First-principles data

Crystal  Symmetry  Case  Method  Remark  Lowest plasmon energy for the most conductive or the average polarisation [eV]
ZrBe13  Fm-3c  -  r2SCAN, for the best-conducting or the mean polarisation  above a zero of ε1 at 1.37 eV that is too damped to count  18.61
Li2IrSi3  P6_3/mmc  -  r2SCAN, for the best-conducting or the mean polarisation  -  1.41
Sc3MgZr4Pt8  Pm-3m  wavelength: 633, thickness: 10  PBEsol, for the best-conducting or the mean polarisation  above a zero of ε1 at 2.49 eV that is too damped to count  12.40
BaIn4  I4/mmm  -  r2SCAN, for the best-conducting or the mean polarisation  -  10.57
Hf3AlC2 MAX phase  P6_3/mmc  -  r2SCAN, for the best-conducting or the mean polarisation  above a zero of ε1 at 1.65 eV that is too damped to count  17.87
Sc2Rh4IrP2  P4/mmm  wavelength: 450, thickness: 10  PBEsol, for the best-conducting or the mean polarisation  -  17.72
KIn2Sn2  I4/mmm  -  r2SCAN, for the best-conducting or the mean polarisation  above a zero of ε1 at 2.03 eV that is too damped to count  10.92
CaZnAl2  Cmcm  -  r2SCAN, for the best-conducting or the mean polarisation  -  13.53
Ti2Al7C  R-3m  -  r2SCAN, for the best-conducting or the mean polarisation  -  16.41
Cu3GaS4  I-42m  -  r2SCAN, for the best-conducting or the mean polarisation  -  1.94
orthorhombic NiGe  Pnma  -  r2SCAN, for the best-conducting or the mean polarisation  above a zero of ε1 at 1.14 eV that is too damped to count  19.00
ordered LiIn1.5Al0.5  Pmma  -  r2SCAN, for the best-conducting or the mean polarisation  -  11.71
YTe  Pm-3m  wavelength: 532, thickness: 10  PBEsol, for the best-conducting or the mean polarisation  -  15.96
Li6HgBi  P4/mmm  -  r2SCAN+rVV10, for the best-conducting or the mean polarisation  above a zero of ε1 at 1.84 eV that is too damped to count  10.71
SrMg7P  I4mm  -  r2SCAN, for the best-conducting or the mean polarisation  -  11.90
V2Pd  Fmmm  -  r2SCAN, for the best-conducting or the mean polarisation  -  10.19